First-principles data

Formula	Functional	Remark	Breaking I-Si bond distance at the TS [Å]	abs(ν_imag) at the TS, rigid slab [cm-1]	net Bader charge on the adsorbate in the activated complex [e]	Zero-point energy contribution to the forward activation barrier [eV]
reaction SiH2I2* → SiH2I* + I* on Si-terminated ZrSi2(021) (axes c < a < b)	rev-vdW-DF2	-	2.57	1	-0.26	-0.03
elementary step SiHI₂* → SiHI* + I* on Si-terminated MoSi₂(10-11) (hexagonal phase)	rev-vdW-DF2	the surface itself rearranges	2.90	84	-0.38	-0.01
the reaction SiI4* → SiI3* + I* on Si-terminated NiSi2(111)	rev-vdW-DF2	-	3.41	17	-0.69	0.00
the reaction SiHI2* → SiHI* + I* on Mo(111)	rev-vdW-DF2	the saddle is mainly another motion than the bond's breaking; a reactant or product has no intact minimum; further bonds break past the saddle	2.71	26	-0.66	-0.01
decomposition of chemisorbed or physisorbed SiHI₂ to surface-bound SiHI and I on Co/Si-terminated CoSi(100)	rev-vdW-DF2	-	3.10	14	-0.23	-0.02